* m-hafnium oxide, Sr_Hf-Nb_Hf complex, charge -2, spin 1/2, about C1 symmetry, nucleus: Nb with 7 O at 1.93 to 2.32 Å, part of the defect and with the most spin: HSE06 Voronoi atomic spin population ρ 0.757 electrons, s-projected spin magnetization within the atom's PAW sphere 0.005 electrons, l = 1 component of the spin population in the atom's PAW sphere 0.006 electrons, integrated d spin density inside the atomic PAW sphere 0.738 electrons